Simulation summary

PBEsol on HSE06 geometries gives a Cd–Ca defect pair (Cd(Ga)–Ca(Ga)) in wurtzite gallium nitride (P6₃mc) (charge -1, spin 1/2, about Cs symmetry, nucleus: N with 3 Ga at 1.90 to 1.91 Å and 1 Cd at 2.16 Å, 3.34 Å from the atom with the most spin, mean of 2 alike) an isotropic ¹⁴N hyperfine coupling a of 1.97 MHz, an axial ¹⁴N hyperfine coupling b (A∥ = a + 2b) of 3.06 MHz, a quadrupole coupling eQVzz/h of ¹⁴N of -0.62 MHz and a net spin on the atom (in its Voronoi cell) of 0.060 electrons.